Calculated properties

We ran DFT (r2SCAN) on vacancy-mediated migration of tungsten in trigonal Ni2Al3 in P-3m1 (Ni-site substitutional–vacancy pair, vacancy also on the Ni site) and found that its q_Bader(W) at the transition state is -3.22 e, its local magnetic moment on W in the transition state is 0 Bohr magnetons, its saddle-point relaxation volume is 11.8 Å^3, its closest W-Al contact in the saddle-point configuration is 2.52 angstrom and its closest W-Ni contact in the saddle-point configuration is 2.77 angstrom.
We ran ωB97M-V/SMD//B3LYP-D4 on the reaction in water in which H2O2, acting with NH3, oxidizes the Ge–Si bond of Ge(SiH3)3-SiH3 (a molecular model of SiGe) (microsolvated with 3 more H2O, 1 mol/L etchant, pre-formed etchant complex, alternative route, oxidation in several steps) (remark: this method missed its lab check; ωB97M-V's barriers for Ge and SiGe are far above those from measured etch rates) and found that its Δ‡G at 25 °C (greatest increase from the reactants or any preceding local minimum) is 66.1 kJ mol⁻¹.
We ran DFT (r2SCAN) on an O atom (bonded to 2 Ga and 2 Zn; 3.65 Å from the defect) at interstitial H (charge +1; as a hydroxyl; nearest metals Ga at 2.4 Å, Ga at 2.5 Å, Zn at 2.5 Å, Ga at 2.6 Å and Ga at 3.4 Å) in amorphous ternary oxide containing gallium and zinc in a mole ratio of 2 to 1 (remark: such values missed their lab check; a learned potential made the glass; includes a lasting rearrangement of the glass) and found that its oxygen-17 quadrupolar coupling C_Q is 2.66 MHz and its quadrupolar asymmetry parameter ηQ is 0.22.
We ran transition-state theory on HSE06-D3(BJ)//r²SCAN+rVV10 on the reaction N-H* + SiH3Me → N-SiH2Me* + H2 (first ligand exchange) on β-Si3N4(0001) surface with 6.0 NH2/nm² and 6.0 NH/nm² (simulation box cross-sectional area: 1.50 nm2) (remark: r2SCAN+rVV10 missed its lab check on barriers) and found that its log10 of the pseudo-first-order rate constant (s⁻¹) for reaction of a free site with the gas at 1 Torr and 100 °C is -11.7, its log10 of the pseudo-first-order rate constant (s⁻¹) for reaction of a free site with the gas at 1 Torr and 200 °C is -8.8, its log10 of the pseudo-first-order rate constant (s⁻¹) for reaction of a free site with the gas at 1 Torr and 300 °C is -6.9, its log10 of the pseudo-first-order rate constant (s⁻¹) for reaction of a free site with the gas at 1 Torr and 400 °C is -5.6, its decadic logarithm of the unimolecular rate constant (s⁻¹) for reaction of the adsorbed complex at 100 °C is -6.3 and its decadic logarithm of the unimolecular rate constant (s⁻¹) for reaction of the adsorbed complex at 200 °C is -2.6.
We ran transition-state theory on r²SCAN+rVV10 on an isolated Na adatom on Ru(0001) (remark: this method missed its lab check on barriers; the program warned about an electronic state; only a scale, as the barrier is under 3 kT) and found that its site-to-site jump frequency per path along the easiest direction at 25 °C is 6e+11 s⁻¹, its site-to-site jump frequency per path along the easiest direction at 100 °C is 6.5e+11 s⁻¹, its site-to-site jump frequency per path along the easiest direction at 250 °C is 7e+11 s⁻¹ and its site-to-site jump frequency per path along the easiest direction at 400 °C is 7.3e+11 s⁻¹.
We ran hybrid DFT (HSE06) on a near-interface V_Ga at the Al2O3/In0.5Ga0.5As(001) interface, As-terminated (depth 5.4 Å in In0.5Ga0.5As from interface 2, the lower (001) In0.5Ga0.5As face, As-terminated, in contact with Al2O3, bonded to 4 As) (remark: one site in one model; one charge is only metastable; the defect moves or rebonds away from this site; includes a wider rearrangement of the stack; this method missed its lab check) and found that its E(-1/-2) − EV, with EV of In0.5Ga0.5As is 0.90 eV, its EC − Et (-1/-2, In0.5Ga0.5As) is -0.38 eV, its defect level (-1/-2) above EV of a-Al2O3 is 4.48 eV, its EC − Et (-1/-2, a-Al2O3) is 0.96 eV, its E(-1/-3) − EV, with EV of In0.5Ga0.5As is 0.77 eV and its EC − Et (-1/-3, In0.5Ga0.5As) is -0.25 eV.
We ran rev-vdW-DF2 on H loss from cyclo[CCH2CH2CHCHCHCH2CH]* to the surface, giving cyclo[CCH2CH2CCHCH2CHCH]* + H*, on Ir(100) (remark: not checked against measurements) and found that its ΔE of reaction with adsorbates at infinite separation is -0.36 eV.
When a substitutional nitrogen impurity (N_O) in an amorphous oxide of Ga and Zn in the atomic ratio 1:1 (O position with first-shell Ga at 1.86, 1.87 Å and Zn at 1.93 Å in the undefected host, EF at the CB minimum, (1/2)N2 and (1/2)O2 as energy references) is calculated with DFT (r2SCAN) (remark: a learned potential made the glass; not checked against measurements, and a related check on crystals missed; a single hole may be bound too weakly; one site in one model), the ΔEf (charge 0) is 4.48 eV.
We ran DFT (r2SCAN) on an O atom (bonded to 3 In and 1 Zn; 3.36 Å from the defect) at an O vacancy with one H 3.8 Å away (charge -1; as H on metal; the missing O was bonded to 3 In and 1 Zn; the metals nearest to the vacant site are Zn at 1.8 Å, In at 1.8 Å, In at 2.2 Å, Zn at 2.9 Å and In at 3.2 Å) in amorphous ternary oxide containing indium and zinc in a mole ratio of 2 to 1 (remark: such values missed their lab check; a learned potential made the glass; it may ionize in a larger cell; metals trap two of the electrons, and in HSE06 such forms are almost never as stable as charge +1) and found that its oxygen-17 quadrupolar coupling C_Q is 3.73 MHz and its quadrupolar asymmetry parameter ηQ is 0.35.
We ran rev-vdW-DF2 on As substituting for Se in freestanding pentagonal-structured monolayer PdSe2 (remark: such values missed their lab check) and found that its charge-state transition level (+1/0) referenced to the VBM is -0.16 eV, its charge-state transition level (+1/0) under the CBM is 1.55 eV, its Fermi-level position of the +1/0 charge-state transition, with the vacuum level as zero is -5.76 eV, its charge-state transition level (0/-1) referenced to the VBM is 0.88 eV, its charge-state transition level (0/-1) under the CBM is 0.51 eV and its Fermi-level position of the 0/-1 charge-state transition, with the vacuum level as zero is -4.71 eV.
When an O atom (bonded to 4 Zn; 3.89 Å from the defect) at an O vacancy holding two H (charge 0; as two H on metals; the missing O was bonded to 4 Zn; nearest metals Zn at 1.6 Å, Zn at 2.1 Å, Zn at 2.1 Å, Zn at 2.7 Å and Zn at 3.5 Å) in amorphous Ga-Zn oxide (Ga:Zn = 1:5) is calculated with HSE06 on r²SCAN geometries (remark: such values missed their lab check; a learned potential made the glass; includes a lasting rearrangement of the glass), the oxygen-17 quadrupolar coupling C_Q is 1.82 MHz.
We ran r²SCAN+rVV10 on europium-doped ZrO2, monoclinic P21/c polymorph, 12.5% cation-site substitution, 3.12% of O sites vacant as compensation (zero stress, one Zr28Eu4O62 special quasirandom structure (SQS)) (remark: not checked against measurements; 4f levels left out) and found that its theoretical energy gap (counting any defect levels) is 4.01 eV.
When the hafnium-zirconium pair (Hf_Al–Zr_Al) in AlN (charge 0, spin 1, about Cs symmetry, nucleus: Zr with 5 N at 2.09 to 2.79 Å, part of the defect and with the most spin) is calculated with PBEsol on HSE06 geometries (remark: hardly checked against measurements for such a metal; the ground state is unsure; much of the isotropic part may be the PAW potential's error; the isotropic part is numerically unsure by about 3 MHz; the orbital term is left out, and may be large; the isotropic part lacks core polarization), the ⁹¹Zr Fermi contact term A_iso is 9.61 MHz.
When GaAs:Hg (F-43m, [Hg] = 1.4×10²¹ cm⁻³, 6.25% of the Ga sublattice) (periodically repeated neutral dopants, lattice constants fixed at the undoped r2SCAN values) is calculated with DFT (r2SCAN) (remark: the same calculation in HSE06 missed its lab check), the relative change in the optical effective mass due to spin-orbit coupling for the undoped host at the same hole density in the rigid-band approximation is 17 %.
When an O vacancy near the interface of amorphous HfO2 on amorphous SiO2 (model 2) (5.4 Å into the amorphous HfO2 from interface 1, total charge 0, reaction: among the atoms of the O vacancy + H2, a step that breaks Hf-H, Hf-H, Hf-H and Hf-O and forms Hf-H, Hf-H, Hf-O, Hf-H and Hf-O) is calculated with HISS (remark: one path at one site in one model; not checked against measurements), the reaction energy, ΔE is 0.05 eV.
When germanium replacing aluminum in cubic RhAl in Pm-3m (element-rich limits at μi = μi(pure element) or where a vacancy formation energy reaches zero, other compounds neglected) is calculated with PBEsol on r²SCAN geometries (remark: not checked against measurements), the Ge impurity formation energy in the Rh-rich limit, referenced to bulk Ge is -0.54 eV and the Ge impurity formation energy in the Al-rich limit, referenced to bulk Ge is 1.39 eV.